Computed values

When Ti(Hf) in a sheet of ordered Hf0.5Zr0.5STe (1 in 6) is calculated with DFT-PBEsol, the substitution energy is 0.51 eV.

We ran rev-vdW-DF2 on In(Pd) in L11 PdAg (1 in 16) (remark: doubtful: it includes the strain energy of another functional's geometry) and found that its substitution energy is -0.92 eV.

When SnGe2Si4C3 (Cm) is calculated with hybrid DFT (HSE06), the computed band gap is 0.00 eV.

When Pb(Ag) in Mg5RhAg (P4/mmm) (1 in 4) is calculated with DFT (r2SCAN), the lattice constant a is 4.532 Å, the lattice constant c is 6.820 Å, the mean distance from the doped site to its 12 nearest neighbours is 3.121 Å and the change in volume per atom is 1.895 %.

When the (010) YNiZn3 surface (P2_1/m) (4.0 Å film) is calculated with DFT-PBEsol, the mean distance to the nearest neighbour is 2.458 Å, the distance between the film's outermost nuclei is 2.515 Å and the shortest distance between two atoms is 2.405 Å.

When a neutral N interstitial in Sr2Cu4GeAs3 (P-4m2) (30-atom cell, from the pure elements) is calculated with DFT-PBEsol, the formation energy is 0.92 eV.

When fluorite-type PtSn2 is calculated with rev-vdW-DF2, the density of states within about 0.4 eV of the Fermi level is 0.376 states/eV per atom.

We ran HISS on SrTa2V2O11 (Cm) and found that its computed widest gap near the Fermi level is 5.060 eV and its computed gap between filled and empty levels is 5.060 eV.

We ran DFT-PBEsol on the (010) surface of ZrO2 (C2/m) (11.8 Å film) and found that its ionization energy is 6.50 eV.

When PtCo5Al6 (Cmmm) is calculated with HISS, the density of states within about 0.4 eV of the Fermi level is 0.252 states/eV per atom, the spin polarisation near the Fermi level is -18.47 % and the largest spin moment on one atom is 1.479 μB.

When neutral Zn(Rh) in Sc2Rh4ZnGa (P4/mmm) (32-atom cell, from the pure elements) is calculated with DFT (r2SCAN), the formation energy is 1.36 eV.

When Sr2SiO4 (P21/m) is calculated with DFT-PBEsol, the formation energy is -3.05 eV/atom. In experiments on Sr2SiO4 (phase not stated), the formation enthalpy is -2304.5 kJ/mol (298 K).

We ran DFT (LDA) on a (10-11) surface slab of Ti4Mo3 (about 11 Å thick ({433} on the underlying cubic axes), with Hf for the outermost Ti) and found that its work function is 2.84 eV.

We ran hybrid DFT (HSE06) on ordered Zn0.5Cd0.5SiAs2 (C2) and found that its density is 4.866 g/cm³, its mean distance to the nearest neighbour is 2.409 Å, its mean distance from Zn to its 4 nearest neighbours is 2.496 Å and its mean distance from Cd to its 4 nearest neighbours is 2.617 Å.

When neutral V(Nb) (site 1 of 3) in Nb5W2 (I4/mmm) (35-atom cell, W-rich) is calculated with hybrid DFT (HSE06) (remark: doubtful: it includes the strain energy of another functional's geometry), the formation energy is 3.11 eV.

We ran OFR2 on a neutral Bi vacancy (site 1 of 2) in Bi2InFeO6 (R3) (30-atom cell) and found that its net spin moment of the cell is 12 μB and its largest spin moment on one atom is 3.893 μB.

When GaAlSe3 (C2/m) is calculated with PBEsol+D3(BJ), the hole mass (harmonic mean over directions) is 1.106 m_e.

We ran rVV10 on a nanosheet of NbPdTe2 (P2_1/c) (2 layers) and found that its density of states within about 0.2 eV of the Fermi level is 0.526 states/eV per atom.

When the (110) surface of Pd2NiAu (P4/mmm) (7.9 Å film) is calculated with r2SCAN+rVV10, the density of states within about 0.2 eV of the Fermi level is 0.701 states/eV per atom, the spin polarisation near the Fermi level is -63.62 % and the largest spin moment on one atom is 1.286 μB.

When the (10-10) ScZr3Ru4 surface (R-3m) (5.3 Å film) is calculated with MACE-MPA-0 (machine-learned potential), the surface energy is 2.09 J/m2.

When NaAg3S2 (Fd-3m) is calculated with BLYP (remark: doubtful: it includes the strain energy of another functional's geometry), the formation energy is -0.38 eV/atom.

We ran DFT-PBEsol on AuSn5Sb4 (I4/mmm) and found that its density of states within about 0.2 eV of the Fermi level is 0.539 states/eV per atom.

We ran DFT (r2SCAN) on Nb(Ti) in TiV2Sn (P4_2/mmc) (25% Nb) and found that its lattice constant a is 5.080 Å, its lattice constant c is 4.963 Å and its change in volume per atom is 0.764 %.

We ran DFT (r2SCAN) on neutral O(i) in ordered W0.625Mo0.375 (Pmm2) (32-atom cell) and found that its density of states within about 0.4 eV of the Fermi level is 0.510 states/eV per atom.